Simulation summary

[PET-OMat-S (machine-learned potential)] LaCsSeTe (space group R3m, No. 160): elastic stiffness c44 = 15.10 GPa, VRH Poisson's ratio = 0.266, polycrystalline longitudinal sound velocity = 3.073 km/s, v_t (polycrystal) = 1.736 km/s, Debye temperature from elastic constants = 167.7 K
[PET-OMat-S (machine-learned potential)] Mn3Fe2Pd (space group P3m1) (remark: not the ground state): elastic stiffness c44 = 83.69 GPa, VRH Poisson's ratio = 0.204, polycrystalline longitudinal sound velocity = 5.370 km/s, v_t (polycrystal) = 3.273 km/s, Debye temperature from elastic constants = 474.7 K
[CHGNet 0.3.0 (machine-learned potential)] GaCoF6 (space group R-3, No. 148): elastic stiffness c44 = 26.62 GPa, VRH Poisson's ratio = 0.284, polycrystalline longitudinal sound velocity = 3.903 km/s, v_t (polycrystal) = 2.143 km/s, Debye temperature from elastic constants = 307.0 K
[PET-OMAD-S+D3(BJ) (machine-learned potential)] Cu2AlBSe4 (space group I-4): elastic stiffness c44 = 46.34 GPa, VRH Poisson's ratio = 0.328, polycrystalline longitudinal sound velocity = 4.982 km/s, v_t (polycrystal) = 2.522 km/s, Debye temperature from elastic constants = 319.4 K
[PET-MAD-S 1.6 (machine-learned potential)] Ti4InSiN2 (space group P-6m2): elastic stiffness c44 = 122.1 GPa, VRH Poisson's ratio = 0.225, polycrystalline longitudinal sound velocity = 7.052 km/s, v_t (polycrystal) = 4.203 km/s, Debye temperature from elastic constants = 583.5 K
[PET-OMat-S (machine-learned potential)] LaYMgAl (space group P4mm, No. 99): elastic stiffness c44 = 41.87 GPa, VRH Poisson's ratio = 0.268, polycrystalline longitudinal sound velocity = 4.131 km/s, v_t (polycrystal) = 2.325 km/s, Debye temperature from elastic constants = 255.8 K
[SevenNet-l3i5 (machine-learned potential)] MgIr2Sn2 (space group P-3m1): elastic stiffness c44 = 30.21 GPa, VRH Poisson's ratio = 0.370, polycrystalline longitudinal sound velocity = 3.889 km/s, v_t (polycrystal) = 1.766 km/s, Debye temperature from elastic constants = 220.2 K
[PBEsol] FeSi5 (space group I4/mcm, No. 140), using the FeGa5 cell parameters: elastic stiffness c44 = -4.77 GPa, maximum local spin moment = 1.131 μ_B